BeCd₃S₂Te₂ (R3m, #160), neutral Hᵢ defect, 32-atom cell
functional: r2SCAN
theoretical maximum bandgap in the neighbourhood of the Fermi energy: 0.936 eV
theoretical energy of the lowest unoccupied state relative to the highest occupied state: 0.000 eV

CdMgSe₃Zn (P3m1, #156), I(Se) defect (next to 1 Cd and 3 Mg), 1 in 12
functional: r2SCAN
theoretical maximum bandgap in the neighbourhood of the Fermi energy: 1.423 eV
theoretical energy of the lowest unoccupied state relative to the highest occupied state: 0.000 eV

HNaSeZn (R3̄m, #166), Cu(Zn) defect, 1 in 8
functional: r2SCAN+D3(BJ)-ATM
theoretical maximum bandgap in the neighbourhood of the Fermi energy: 2.119 eV
theoretical energy of the lowest unoccupied state relative to the highest occupied state: 0.117 eV

BaMgPF (P4/nmm), neutral P vacancy, 64-atom cell
functional: MS0
remark: doubtful: the moment doesn't fit the electron count, so bands are partly filled on this k-mesh
theoretical maximum bandgap in the neighbourhood of the Fermi energy: 1.643 eV
theoretical energy of the lowest unoccupied state relative to the highest occupied state: 0.000 eV

MgScCrS4 (Imma)
functional: LDA
theoretical maximum bandgap in the neighbourhood of the Fermi energy: 0.520 eV
theoretical energy of the lowest unoccupied state relative to the highest occupied state: 0.520 eV

zirconium trisulphide (P2₁/m, #11), Y(Zr) defect, 1 in 8
functional: rVV10
remark: doubtful: the moment doesn't fit the electron count, so bands are partly filled on this k-mesh
theoretical maximum bandgap in the neighbourhood of the Fermi energy: 1.112 eV
theoretical energy of the lowest unoccupied state relative to the highest occupied state: 0.000 eV
experimental value: undoped ZrS3 (monoclinic, P21/m): optical gap = 2.17 eV (single crystal, optical transmission)

As2SSe2 (C2/m), Te substituting for Se (3-fold site), 1 in 12
functional: evGW0@PBEsol
theoretical maximum bandgap in the neighbourhood of the Fermi energy: 0.895 eV
theoretical energy of the lowest unoccupied state relative to the highest occupied state: 0.895 eV
experimental value: undoped As2SSe2 (amorphous): optical gap = 1.94 eV

Ca7Mg2SN5 (P1), close pair
functional: PBEsol+D3(BJ)
theoretical maximum bandgap in the neighbourhood of the Fermi energy: 0.736 eV
theoretical energy of the lowest unoccupied state relative to the highest occupied state: 0.276 eV